Calculated properties

HSE06 hybrid DFT gives KErTe₂ (R3̄m) (remark: 4f levels left out) a calculated band gap of 1.9 eV.
r2SCAN meta-GGA gives Hg₂SiO₄ (Fddd) a crystallographic density Dx of 8.20 g/cm^3, an energy relative to competing phases of 15 meV per atom and a cohesive energy per atom of 3.93 eV per atom.
the learned potential PET-MAD (on structures that it relaxed and DFT didn't) predicts that Sr₂Mg(BO₃)₂ (C2/m) (ion: H, by: interstitial) has a H interstitial migration barrier (MLIP) of 0.40 eV.
r²SCAN+rVV10 gives the D022 TaAl₃ (101) surface (I4/mmm) a surface energy per unit area of 2.2 J/m².
VASP (PBEsol) predicts that BP grown in a hydrogen ambient (10^−3 bar, 1100 °C, anion share 0) with Be at a doping level of 10^17.15 cm⁻³ and given a post-growth anneal at 575 °C has a log₁₀ of the hole density in cm⁻³ of 17.08, a thermal ionisation energy of the acceptor of 0.0710 eV and a supersaturation of the dopant of -0.816 eV.
r²SCAN with spin-orbit coupling predicts that Mg₂PoTe (I4̄2d) has a VB-edge spin splitting Δv from r2SCAN of 0.000 meV, a r2SCAN Rashba coefficient αR at the valence band maximum of 0.00 eV Å, a CB-edge spin splitting Δc from r2SCAN of 0.000 meV, a r²SCAN conduction-band-edge Rashba constant of 0.00 eV Å and a valley splitting energy at the top of the valence band with the r2SCAN meta-GGA of 0.000 meV.
r2SCAN meta-GGA predicts that Y₂ZrNi₂ (R3̄) has a cell volume per atom of 21 Å³ per atom.
HSE06+D3 gives MnBrCl (P3m1) a largest atom-resolved magnetic moment of 4.48 μ_B, a spontaneous magnetization of 0.00 T and an E(lowest non-FM order) − E(FM) of -5 meV per magnetic atom.
HSE06, with the vacuum from r²SCAN+rVV10 gives the CaLu₂Se₄ (0001) surface (R3̄m) a HSE06 E_vac − E_VBM at the most stable surface of 7.14 eV and a HSE06 electron affinity of 4.80 eV.
Our DFT code (PBE) gives Pd3Au/Re(0001) at −2% strain, 180 °C a lowest swap energy with the first subsurface layer of 1.23 eV, an E_ads(CO) of -1.11 eV, a CO–metal stretching vibration frequency in the atop geometry of 393 cm⁻¹ and a C–O stretching wavenumber of CO adsorbed at a top site of 2052 cm⁻¹.
r²SCAN+rVV10 predicts that KI (Cmcm) has an EST (hole) of 0.49 eV, a separation between the STH level and the top of the valence band of 1.66 eV and a self-trapped hole (STH) migration energy of 0.22 eV.
band alignment in G0W0 (on r²SCAN's bands) gives the GeS₂ (001) surface (P4₂/nmc) a G0W0 ionization potential of 7.00 eV and an E_vac − E_CBM (G_0W_0) of 4.26 eV.
r2SCAN meta-GGA predicts that Cu₂As (P4/nmm) has a crystallographic density Dx of 8.00 g/cm^3, an energy relative to competing phases of 14 meV per atom, a cohesive energy per atom of 3.54 eV per atom and a total DOS at the Fermi energy of 0.32 per eV per atom.
r²SCAN+rVV10 gives the YNiSb (100) surface (F4̄3m) (no spin) an electron work function of 3.4 eV.
r2SCAN meta-GGA gives Li2ZnCl4 (Fd-3m) a magnetic moment of 0.0 μ_B/atom.
r2SCAN meta-GGA gives CaPoO3 (R-3) a crystallographic density Dx of 6.40 g/cm^3 and a cohesive energy per atom of 4.56 eV per atom.